PBEsol ΔSCF on r2SCAN+rVV10 geometries run on OH-terminated m-HfO2(001) (7.6 bridging OH nm⁻²), Hf atom (bonded to 4 Cl, and to 3 O of the surface) of intact adsorbed HfCl4, coverage 0.95 per nm² (remark: its lab check passed, but had no case like this; partly dissociated, with a bond stretched by over 18%; less sure for a transition metal in a compound) finished: hafnium 4f7/2 core-electron binding energy shift (ΔCEBE) from the same level in the substrate = 0.53 eV